{"formula": "RhCp adsorbed on Rh(100)", "xc": "RPBE//rev-vdW-DF2", "remark": "the same calculation in rev-vdW-DF2 missed its lab check", "formation energy referenced to solid Rh and gas-phase CH4 and H2 [eV]": 5.62}